| Compound | Space group | Case | Method | Remark | Substitution energy [eV] |
|---|---|---|---|---|---|
| bct In | - | point defect Pt_{In}, site fraction 1/32 | SevenNet-l3i5 (machine-learned potential) | doubtful: it relaxed to a cell whose proportions differ from the given one's by over 8% | -1.17 |
| monoclinic Ca2GeS4 | P2_1 | point defect N_{S} (site 3 of 4), site fraction 1/16 | DFT-PBEsol | - | 3.04 |
| tetragonal dysprosium rhodium silicide DyRh2Si2 | I4/mmm | point defect Zr_{Dy}, site fraction 1/5 | DFT-PBEsol | - | 0.59 |
| rhombohedral ordered Sn0.2Ge0.2Si0.6 | R-3m | point defect Sb_{Sn}, site fraction 1/6 | DFT (LDA) | doubtful: it includes the strain energy of another functional's geometry | 0.54 |
| orthorhombic MgCN2 | Pnma | point defect S_{N} (site 2 of 2), site fraction 1/16 | optB88-vdW | doubtful: it includes the strain energy of another functional's geometry | 3.23 |
| Ta7NbC4 | P3m1 | Cl substituting for C (site 4 of 4), 1 in 16 | DFT (LDA) | doubtful: it includes the strain energy of another functional's geometry | 3.69 |
| orthorhombic SbTaO4 | Pnna | point defect Sn_{Ta}, site fraction 1/8 | DFT-PBEsol | - | 6.07 |
| triclinic PtSi4P4 | P1 | point defect B_{Si} (site 4 of 4), site fraction 1/16 | DFT-PBEsol | - | 0.49 |
| tetragonal Cs2SnBr2Cl4 | I4/mmm | point defect Te_{Br}, site fraction 1/8 | DFT-PBEsol | - | 2.72 |
| Sc5CCl8 | C2/m | N substituting for Cl (site 2 of 4), 1 in 16 | mBEEF | doubtful: it includes the strain energy of another functional's geometry | 1.22 |
| orthorhombic uranium ruthenium silicide URuSi | Pnma | point defect Lu_{U}, site fraction 1/8 | DFT-PBEsol | doubtful: the cells may be in different spin or electronic states, so their differences needn't come from the stated change | -0.72 |
| triclinic magnesium molybdenum sulfide MgMo3S4 | P-1 | point defect Sb_{S} (site 3 of 4), site fraction 1/16 | r²SCAN+SOC | doubtful: it includes the strain energy of another functional's geometry | 2.75 |